Simulation summary

compound; space group; functional; volume [Å³/atom]
Ba2RuTaO6; P4/mmm, #123; MACE-MPA-0 (machine-learned potential); 14.0
Ga5BAs6; P3m1; GFN1-xTB (tight binding); 22.2
Ti3P2S3; P-62m, #189; PBE; 16.9
Cd3MgZn2O6; P31m, #157; WC; 13.9